uncovered (0001) face of ruthenium, Si atom (bonded to 2 Cl, and to 3 Ru of the surface) of intact adsorbed SiCl2, surface coverage 0.99 nm⁻² / r²SCAN on r²SCAN+rVV10 geometries (remark: at best metastable, as a reacted form is lower) / ground-state Bader charge of Si: 1.57 e / Bader charge of Si with the core hole (hole charge included): 0.69 e / adsorbate's uptake of Bader electrons in response to core ionisation (overstates the charge transfer): 1.46